Simulation summary

At the DFT (r2SCAN) level, tetragonal CuZrGeP (P4/nmm, no. 129) shows a mean Bader charge (Zr) of 1.65 e, a mean Bader charge (Cu) of 0.16 e, a mean Bader charge (Ge) of -0.59 e and a mean Bader charge (P) of -1.22 e. At the DFT (r2SCAN) level, orthorhombic FrF3 (P212121, no. 19) shows a mean Bader charge (Fr) of 0.97 e and a mean Bader charge (F) of -0.32 e.